Calculated properties

| Formula | Space group | Case | Method | Remark | Surface energy [J/m^2] |
|---|---|---|---|---|---|
| Cu5Zn4Te3O18 (100) surface | #15 | - | r2SCAN | - | 0.89 |
| CrThSbO6 | P-31c | (11-20) surface | r2SCAN+U | - | 1.55 |
| brownmillerite barium indate (110) surface | - | - | r2SCAN | may be polar | 1.28 |
| Mn2FeCo (110) surface | #216 | - | r2SCAN | - | 1.93 |
| BaHf3N4 (0001) surface | #194 | - | r2SCAN | - | 0.62 |
| Li2BaSiSe4 (211) surface | #121 | - | r2SCAN | - | 0.49 |
| ScMg2Pt (130) surface | #63 | - | r2SCAN | perhaps lowered by a distortion | 1.06 |
| α-lead orthovanadate (001) surface | #5 | - | r2SCAN | - | 0.19 |